Computed values

Task: estimate the PBE result for a sheet of CoCrS2Br2.
Answer: theoretical band gap 0.00 eV

Q: What does PBE give for a sheet of Mo2SeS3 (+1.6% biaxial strain in its plane)?
A: The total energy per atom referenced to zero strain is 7.289 meV/atom and the average in-plane stress (tensile positive) is 2.355 N/m.

Q: What does HSE06 give for SrTiO3 in P63/mmc (-1% uniaxial strain along [1-100])?
A: The theoretical E_g (direct) is 3.367 eV.
Experiment gives unstrained SrTiO3 (cubic perovskite) a smallest direct gap of 3.75 eV (298 K, Gamma-Gamma).

Task: estimate the LDA result for Ga2NiLa in Cmmm, orthorhombic (biaxially strained by +1.5% in the (001) plane).
Answer: largest Ni–ligand distance in the first coordination shell 2.514 angstrom and lattice strain Δd/d_0 of the (001) planes -1.208 %

Q: What does PBE+U give for RbMnAs3O9 in P-6c2?
A: The a is 7.204 angstrom and the unit cell dimension c is 10.65 angstrom.

Q: What does optB88-vdW give for Ti2SiGe in C2/m, monoclinic?
A: The theoretical band gap is 0.00 eV.

Task: estimate the LDA result for Cs2PbCdBr6 in Pmm2 (-1.2% uniaxial strain along [010]).
Answer: a 5.626 angstrom, b lattice parameter 10.88 angstrom, unit cell dimension c 5.690 angstrom, density ρ 5.077 g/cm^3, nearest-neighbor distance averaged over all atoms 2.931 angstrom and minimum distance from Pb to its nearest neighbors 2.824 angstrom

Q: What does r2SCAN give for CoSbS in P213 (remark: without LO-TO splitting)?
A: The highest Γ-point phonon frequency is 355 1/cm.